First-principles data

PBEsol predicts that InAg₂Lu [Fm3̄m] (on the lattice of ScAg2In) has a resistivity at 300 K of 15.2 μΩ cm.